First-principles data

CH2CHO(a) → CH2CH(a) + O(a) on the Mo(110) facet by r2SCAN+rVV10//rev-vdW-DF2 (remark: not checked against measurements) -> reaction energy (each species adsorbed separately) -1.77 eV
Ti2AlC (P63/mmc), B trapped at a vacancy of C, B next to 6 Ti by DFT (r2SCAN) -> Bader charge of B -1.86 e, Bader volume of B 13.8 Å³